DFT results

Compound, Space group, System, Functional, Result
Al2Mo4O9, P-3c1, transition: Néel, "HSE06 fit to orders, Monte Carlo", Néel temperature by the fit to orders in HSE06 1248 K
cadmium cobalt chromium sulfide Cd7CoCr22S40, Cm, (001) facet, r²SCAN, surface energy 1.0 J/m2
gallium tantalum oxide Ga2TaO5, P-3m1, -, r²SCAN, volume 12 Å³/atom
nickel iridium oxide Ni2IrO5, P-1, -, r2SCAN+U, volume 11 Å³/atom
molybdenum iron carbide MoFeC, Fdd2, "double counting: fixed, bands: r2scan, kelvin: 600", "r2SCAN+DMFT at 600 K with a fixed double counting, paramagnetic", paramagnet's gap by DMFT 0.0 eV; paramagnet's largest lasting local moment along one axis by DMFT 1.12 μB; largest instantaneous local moment along one axis by DMFT 2.07 μB
ThTaN3, Pnma, -, B3LYP, theoretical least direct gap 3.69 eV; density 9.12 g/cm³
titanium chromium germanide TiCrGe, P-62m, -, r²SCAN, volume 15 Å³/atom
Ni-Pd-Ga compound Ni3Pd4Ga, Im-3m, "(321) facet, no spin", PBEsol, surface energy 2.0 J/m2
strontium titanium rhenium oxide Sr2TiReO6, Fm-3m, -, r2SCAN+U, volume 12 Å³/atom
magnesium tin vanadium oxide MgSn2VO6, R-3, -, spin-polarised G0W0@HSE06 (with r2SCAN+U's spin-orbit coupling added), splitting of the conduction edge between the spins by G0W0 from HSE06 with spin-orbit coupling 0.00 eV; band gap by G0W0 from HSE06 with spin-orbit coupling 1.64 eV; margin from the conduction edge up to the lowest empty d level by G0W0 from HSE06 with spin-orbit coupling 4.05 eV
potassium technetium oxide KTc4O8, C2/m, -, r²SCAN, volume 12 Å³/atom
tungsten rhenium carbide WReC2, P63/mmc, (10-11) facet, r²SCAN, work function 4.7 eV
scandium nickel phosphide Sc3Ni20P6, Fm-3m, -, "PBEsol+DMFT at 600 K with a fixed double counting, paramagnetic", "paramagnet's gap by DMFT 0.0 eV; mass enhancement by DMFT 1.30; electronic heat capacity coefficient γ by DMFT, per formula unit 45.6 mJ/(mol K²); largest instantaneous local moment along one axis by DMFT 0.99 μB; paramagnet's largest lasting local moment along one axis by DMFT 0.06 μB"
FrNdHgPoTe2, Cmcm, -, r2SCAN+rVV10, formation energy -1.1 eV/atom
yttrium indium nitride YIn4N5, Pmn21, -, r²SCAN, formation energy -0.4 eV/atom
ZrSeF2, I-4m2, -, r2SCAN+rVV10, magnetic moment 0.0 μB/atom